Q: What does DD-PBE0 give for one F atom replacing one O atom in a-InGaZnO₄ at a reduced density of 5.53 g/cm³ (oxygen site, original nearest neighbors: Ga 1.81 Å, Zn 1.92 Å, In 2.13 Å) (remark: a learned potential made the glass; not checked against measurements; one site in one model)?
A: The Ec − ε(+1/-1) is 0.15 eV.